Computed values

r2SCAN+rVV10 gives RuO<sub>2</sub>(100)/rhombohedral BaTiO<sub>3</sub>(11-20) (remark: this method failed a lab check: work of separation) an interface separation energy of 1.56 J/m².

r2SCAN+rVV10 with HSE06 band edges gives a Ba<sub>3</sub>As<sub>2</sub>O<sub>8</sub>(0001)/SnO<sub>2</sub>(101) junction, fit 2 a valence band offset E<sub>v</sub>(Ba<sub>3</sub>As<sub>2</sub>O<sub>8</sub>) − E<sub>v</sub>(SnO<sub>2</sub>) of 2.16 eV and a conduction band offset E<sub>c</sub>(Ba<sub>3</sub>As<sub>2</sub>O<sub>8</sub>) − E<sub>c</sub>(SnO<sub>2</sub>) of 5.58 eV.

r2SCAN+rVV10 predicts that ilmenite-type CaSnO<sub>3</sub>(01-12)/InAs(110) has an interface separation energy of 0.643 J/m², a shortest interatomic distance across the interface of 2.16 Å and a dipole-induced potential shift at the interface of -0.767 eV.

r2SCAN+rVV10 with HSE06 band edges gives a BaS<sub>3</sub>(101)/Ge(111) junction a valence band offset E<sub>v</sub>(BaS<sub>3</sub>) − E<sub>v</sub>(Ge) of -0.788 eV and a conduction band offset E<sub>c</sub>(BaS<sub>3</sub>) − E<sub>c</sub>(Ge) of 0.993 eV.